First-principles data

Compound	Space group	Theory	Remark	Energy of mixing ΔE_mix (reference states: Al4As3Sb and Al4As3P, both in space group Pmm2) [meV per atom]
Al12As9Sb2P	Pm	MS2	doubtful: it includes the strain energy of another functional's geometry	4.645